{"compound": "SiO2(101) surface (α-cristobalite) bearing 4.9 OH/nm² as single silanols", "system": "reaction O-V(C5H5)* + H2O → O-V(OH)* + CpH (co-reactant's ligand exchange; following O-H* + VCp2 → O-V(C5H5)* + CpH; the grafted V is bonded to one O and one OH of the surface), lateral cell area of 1.63 nm²", "method": "r2SCAN+rVV10", "remark": "not checked against measurements", "pre-reaction adsorption energy, negative when bound [eV]": -0.97, "E_rxn (separated products vs. separated reactants) [eV]": 0.96, "energy of reaction from isolated reactants to isolated products, at the best site identified [eV]": 0.87, "reaction energy from separated reactants to adsorbed products, before desorption [eV]": -0.36, "energy cost of desorbing the gaseous product from the surface [eV]": 1.32}